According to PBEsol+D3(BJ), ordered CdTe$_{0.5}$Se$_{0.5}$ in P-4m2, No. 115 ((001) in-plane biaxial strain of -4.5%) has an energy relative to the unstrained cell of 16.44 meV/atom and a mean in-plane stress, positive in tension of -2.003 GPa.

At the GFN1-xTB (tight binding) level, a sheet of Pt3SeS5 (+1.5% biaxial strain in its plane) shows an energy relative to the unstrained cell of 3.980 meV/atom and a mean in-plane stress, positive in tension of 1.106 N/m.

At the GGA-PBEsol level, CdHgAsBr in R3m, No. 160 (uniaxial strain ε = -3.6% along [0001]) shows an energy relative to the unstrained cell of 5.407 meV/atom and a uniaxial stress, positive in tension of -1.551 GPa.

According to WC, marcasite-type RuAs2 in Pnnm (+1.5% uniaxial strain along [010], other dimensions held) has an energy relative to the unstrained cell of 4.529 meV/atom and a uniaxial stress, positive in tension of 5.448 GPa.

According to CHGNet 0.3.0 (machine-learned potential), V$_3$RuCo$_2$Si$_3$ in Imm2, No. 44 ((001) in-plane biaxial strain of +2.4%) has an energy relative to the unstrained cell of 9.743 meV/atom and a mean in-plane stress, positive in tension of 4.559 GPa.

According to PET-OMAD-S (machine-learned potential), Cd$_3$SeTe$_2$ in I-4m2, No. 119 (uniaxial strain ε = -3.6% along [100]) has an energy relative to the unstrained cell of 5.552 meV/atom and a uniaxial stress, positive in tension of -1.525 GPa.

At the MACE-MPA-0 (machine-learned potential) level, Co$_3$PdTe$_4$ in P2/m, No. 10 ((100) in-plane biaxial strain of -3.6%) shows an energy relative to the unstrained cell of 30.78 meV/atom and a mean in-plane stress, positive in tension of -7.173 GPa.

At the PET-MAD-S 1.6+D3(BJ) (machine-learned potential) level, Sn$_2$PtSe$_6$ in P-3m1, No. 164 (uniaxial strain ε = +1.2% along [11-20]) shows an energy relative to the unstrained cell of 1.103 meV/atom and a uniaxial stress, positive in tension of 1.188 GPa.

According to GFN1-xTB (tight binding), SnSi$_5$Ge$_6$ in P-4m2, No. 115 (+2.25% shear deformation between [110] and [001]) has an energy relative to the unstrained cell of 1.530 meV/atom and a shear stress of 0.913 GPa.

At the GGA-PBEsol level, Zr$_2$SiPb in Pmn2$_1$, No. 31 (-3% [010] uniaxial strain, lateral dimensions fixed) shows an energy relative to the unstrained cell of 10.10 meV/atom and a uniaxial stress, positive in tension of -5.388 GPa.

According to MACE-MPA-0 (machine-learned potential), Cu$_2$CdSnO$_4$ in P312, No. 149 ((10-10) in-plane biaxial strain of +1%) has an energy relative to the unstrained cell of 1.810 meV/atom and a mean in-plane stress, positive in tension of 1.984 GPa.

At the MACE-MPA-0 (machine-learned potential) level, HfTi2NbSi4 in Pmmm (+1.2% biaxial strain in the (001) plane) shows an energy relative to the unstrained cell of 1.441 meV/atom and a mean in-plane stress, positive in tension of 1.268 GPa.